DFT results

We ran DFT-PBEsol on AlBN2 (Cm, no. 8) (under biaxial strain of +0.8% in the (100) plane) and found that its energy relative to the unstrained cell is 1.875 meV/atom and its mean in-plane stress, positive in tension is 4.339 GPa.